First-principles data

With r2SCAN-D4//ωB97X-D3(BJ), we obtain for the gas-phase dissociative ionization e⁻ + WOCl4(thf) → WOCl3(thf) + Cl⁺ + 2 e⁻ (thf: tetrahydrofuran) (remark: not checked against measurements) a thermochemical threshold at 0 K of 15.85 eV. Calculations on the gas-phase dissociative ionization e⁻ + Ni(allyl)(hfac) → Ni(hfac) + allyl⁺ + 2 e⁻ (hfac: hexafluoroacetylacetonato) with PBE0-D3(BJ)//ωB97X-D3(BJ) (remark: not checked against measurements) yield a thermochemical threshold at 0 K of 10.56 eV. With B2GP-PLYP-D3(BJ)//ωB97X-D3(BJ), we obtain for the gas-phase dissociative electron attachment e⁻ + SbCl2(NEtMe) → SbCl2⁻ + NEtMe (remark: not checked against measurements; a ground state's spin is unsure) a thermochemical threshold at 0 K of 0.61 eV. With PBE0-D3(BJ)//ωB97X-D3(BJ), we obtain for the dissociative (e,2e) ionization of gas-phase Cr(CO)₄(OH₂) to CO⁺ and neutral Cr(CO)₃(OH₂) (remark: not checked against measurements) a thermochemical threshold at 0 K of 15.63 eV. With PBE0-D3(BJ)//ωB97X-D3(BJ), we obtain for the gas-phase dissociative ionization e⁻ + PdCl2(tmeda) → PdCl2 + tmeda⁺ + 2 e⁻ (tmeda: tetramethylethylenediamine) (remark: not checked against measurements) a thermochemical threshold at 0 K of 9.84 eV. With B2GP-PLYP-D3(BJ)//ωB97X-D3(BJ), we obtain for the gas-phase ion-pair formation e⁻ + BMe2(Me-amd) → BMe(Me-amd)⁺ + CH3⁻ + e⁻ (Me-amd: N,N'-dimethylacetamidinato) (remark: not checked against measurements) a thermochemical threshold at 0 K of 8.46 eV. Calculations on the NiPr₂⁻ + PCl₂ fragmentation channel in DEA to gaseous PCl₂(NiPr₂) with B2GP-PLYP-D3(BJ)//ωB97X-D3(BJ) (remark: not checked against measurements) yield a thermochemical threshold at 0 K of 2.36 eV. Calculations on the gas-phase dissociative ionization e⁻ + V(NtBu)H3 → VH3 + NtBu⁺ (rearranged) + 2 e⁻ with B2GP-PLYP-D3(BJ)//ωB97X-D3(BJ) (remark: not checked against measurements; the double hybrid and the other functionals disagree) yield a thermochemical threshold at 0 K of 11.22 eV. Calculations on the gas-phase ion-pair formation e⁻ + SeMe(NEt2) → SeMe⁻ + NEt2⁺ (rearranged) + e⁻ with CCSD(T)//ωB97X-D3(BJ) (remark: not checked against measurements) yield a thermochemical threshold at 0 K of 5.46 eV. With PBE0-D3(BJ)//ωB97X-D3(BJ), we obtain for the gas-phase dissociative ionization e⁻ + WCl5(OSiMe3) → WCl4(OSiMe3)⁺ + Cl + 2 e⁻ (remark: not checked against measurements) a thermochemical threshold at 0 K of 10.00 eV. With r2SCAN-D4//ωB97X-D3(BJ), we obtain for the gas-phase dissociative ionization e⁻ + SiF(NMe2)2 → SiF(NMe2) + NMe2⁺ (rearranged) + 2 e⁻ (remark: not checked against measurements) a thermochemical threshold at 0 K of 7.92 eV. With ωB97M-V//ωB97X-D3(BJ), we obtain for the gas-phase dissociative electron attachment e⁻ + CrO2Et2 → CrO2Et + C2H5⁻ (remark: not checked against measurements; the double hybrid and the other functionals disagree) a thermochemical threshold at 0 K of 2.00 eV. With B2GP-PLYP-D3(BJ)//ωB97X-D3(BJ), we obtain for the gas-phase ion-pair formation e⁻ + guan → (CH3)2CHNCNCH(CH3)2⁻ + NMe2⁺ (rearranged) + e⁻ (parent molecule: the neutral radical of the N,N'-diisopropyl-2-dimethylamidoguanidinato ligand) (remark: not checked against measurements) a thermochemical threshold at 0 K of 6.79 eV. Calculations on Rh(CO)(NH₃) + e⁻ → Rh(NH₃)⁻ (loosely bound pieces) + CO, gas phase with B2GP-PLYP-D3(BJ)//ωB97X-D3(BJ) (remark: not checked against measurements) yield a thermochemical threshold at 0 K of 2.58 eV. With PBE0-D3(BJ)//ωB97X-D3(BJ), we obtain for the gas-phase dissociative ionization e⁻ + LaCl2(OEt) → LaCl(OEt)⁺ + Cl + 2 e⁻ (remark: not checked against measurements) a thermochemical threshold at 0 K of 10.49 eV. Calculations on the gas-phase ion-pair formation e⁻ + Zr(GeH3)(NMe2)3 → Zr(NMe2)3⁺ + GeH3⁻ + e⁻ with r2SCAN-D4//ωB97X-D3(BJ) (remark: not checked against measurements) yield a thermochemical threshold at 0 K of 6.36 eV. With ωB97M-V//ωB97X-D3(BJ), we obtain for the gas-phase dissociative ionization e⁻ + SnMe3(NiPr2) → SnMe3⁺ + NiPr2 + 2 e⁻ (remark: not checked against measurements) a thermochemical threshold at 0 K of 8.99 eV. Calculations on the gas-phase dissociative electron attachment e⁻ + Sc(NMe2)2(OH) → Sc(NMe2)(OH)⁻ + NMe2 with CCSD(T)//ωB97X-D3(BJ) (remark: not checked against measurements) yield a thermochemical threshold at 0 K of 3.05 eV. With B2GP-PLYP-D3(BJ)//ωB97X-D3(BJ), we obtain for the gas-phase dissociative electron attachment e⁻ + LaH(OiPr)2 → La(OiPr)2⁻ + H (remark: not checked against measurements) a thermochemical threshold at 0 K of 2.00 eV. Calculations on dissociative electron capture by gaseous TaF₅(NH₃) to give TaF₄(NH₃) + F⁻ with CCSD(T)//ωB97X-D3(BJ) (remark: not checked against measurements) yield a thermochemical threshold at 0 K of 3.02 eV. Calculations on the gas-phase ion-pair formation e⁻ + W(C2Me2)(CO)5 → W(CO)5⁻ + MeC≡CMe⁺ + e⁻ (C2Me2: 2-butyne) with r2SCAN-D4//ωB97X-D3(BJ) (remark: not checked against measurements) yield a thermochemical threshold at 0 K of 7.95 eV. Calculations on the gas-phase DEA channel yielding ScCl₂⁻ and the 2-propyl radical from Sc(iPr)Cl₂ with B2GP-PLYP-D3(BJ)//ωB97X-D3(BJ) (remark: not checked against measurements) yield a thermochemical threshold at 0 K of 1.21 eV. With PBE0-D3(BJ)//ωB97X-D3(BJ), we obtain for the gas-phase dissociative ionization e⁻ + BCpMe2 → BCpMe⁺ + CH3 + 2 e⁻ (remark: not checked against measurements) a thermochemical threshold at 0 K of 8.38 eV. Calculations on the gas-phase dissociative electron attachment e⁻ + CoCp(N2) → Co(N2) + Cp⁻ with CCSD(T)//ωB97X-D3(BJ) (remark: not checked against measurements; some of this molecule's thresholds have a large triples correction; a ground state's spin is unsure) yield a thermochemical threshold at 0 K of 2.34 eV. With B2GP-PLYP-D3(BJ)//ωB97X-D3(BJ), we obtain for the gas-phase dissociative electron attachment e⁻ + Mn(CF3)(CO)4 → Mn(CO)4 + CF3⁻ (remark: not checked against measurements; a ground state's spin is unsure; spin-contaminated) a thermochemical threshold at 0 K of 1.26 eV. Calculations on the gas-phase dissociative ionization e⁻ + SnMe3(NiPr2) → SnMe2(NiPr2) + CH3⁺ + 2 e⁻ with B2GP-PLYP-D3(BJ)//ωB97X-D3(BJ) (remark: not checked against measurements) yield a thermochemical threshold at 0 K of 12.53 eV. Calculations on the dissociative (e,2e) ionization of gas-phase Mo(C₆H₆)(CO) to CO⁺ and neutral Mo(C₆H₆) with CCSD(T)//ωB97X-D3(BJ) (remark: not checked against measurements; some of this molecule's thresholds have a large triples correction) yield a thermochemical threshold at 0 K of 16.02 eV. Calculations on the gas-phase dissociative ionization e⁻ + NiMe2(cod) → NiMe2 + cod⁺ + 2 e⁻ (cod: 1,5-cyclooctadiene) with r2SCAN-D4//ωB97X-D3(BJ) (remark: not checked against measurements; a ground state's spin is unsure) yield a thermochemical threshold at 0 K of 10.38 eV. Calculations on SnCl₃⁻ formation through loss of neutral GeH₃ in DEA to gaseous Sn(GeH₃)Cl₃ with CCSD(T)//ωB97X-D3(BJ) (remark: not checked against measurements) yield a thermochemical threshold at 0 K of -1.42 eV. Calculations on the gas-phase dissociative ionization e⁻ + SeCl(NMe2) → SeCl + NMe2⁺ (rearranged) + 2 e⁻ with ωB97M-V//ωB97X-D3(BJ) (remark: not checked against measurements) yield a thermochemical threshold at 0 K of 8.04 eV. With r2SCAN-D4//ωB97X-D3(BJ), we obtain for the electron-induced fragmentation of PdF(acac) vapor into PdF + acac⁺ (rearranged) + 2 e⁻ (acac: acetylacetonato) (remark: not checked against measurements) a thermochemical threshold at 0 K of 11.62 eV. With CCSD(T)//ωB97X-D3(BJ), we obtain for the gas-phase dissociative ionization e⁻ + Al(NEtMe)2 → Al(NEtMe) + NEtMe⁺ (rearranged) + 2 e⁻ (remark: not checked against measurements) a thermochemical threshold at 0 K of 7.25 eV.